First-principles data

formula; system; method; remark; quadrupole coupling C_Q of ¹⁷O [MHz]
a-InGaZnO4 at a low density of 5.53 g/cm³; O atom (bonded to 2 In and 1 Zn at 1.87 to 2.13 Å), quenched, defect-free, sample ID 2; r2SCAN with semicore states; "such values missed their lab check; a learned potential made the glass"; 5.44